Calculated properties

At the r2SCAN level, YMnRuSi2 in I-4m2 shows a mean interband ε2 from 800 to 2500 nm of 23.
According to r2SCAN, Li2 Se4 Ta1 V1 in P-6m2, No. 187 has a magnetic moment of 0.00 μB per atom.
At the r2SCAN level, Ge3 Sr1 Ta1 in P63/mmc, No. 194 shows a plasma frequency of 3.26 eV, a rms Fermi velocity of 6.10 ×10⁵ m/s, a resistivity times mean free path of 29.6 ×10⁻¹⁶ Ω m², a lowest plasma frequency of 2.85 eV, a highest plasma frequency of 3.45 eV and a resistivity times mean free path along best axis of 27.6 ×10⁻¹⁶ Ω m².
At the r2SCAN level, In9 La11 Zn4 in Cmmm, No. 65 shows a nearest neighbours (Zn–In) of 3.08 Å, a nearest neighbours (La–Zn) of 3.11 Å and a nearest neighbours (La–In) of 3.38 Å.
According to r2SCAN+rVV10, C10H14B2CdCl4N2O4 in P-1, No. 2 has a bulk over shear modulus of 2.64, a longitudinal sound speed of 3.93 km/s, a transverse sound speed of 1.97 km/s, a mean sound speed of 2.21 km/s, a Debye temperature of 297 K and a minimum lattice thermal conductivity of 0.89 W/(m K).
At the r2SCAN level, Fe14 Ir1 Mn1 in Cmmm, No. 65 shows a volume of 12.2 Å³ per atom.
According to r2SCAN, P3 S2 Se1 Y6 in C2/m, No. 12 has a volume of 22.5 Å³ per atom.
At the r2SCAN level, Ag1 Cu1 Sc4 in F-43m, No. 216 shows a nearest neighbours (Sc–Cu) of 2.66 Å and a nearest neighbours (Sc–Ag) of 2.96 Å.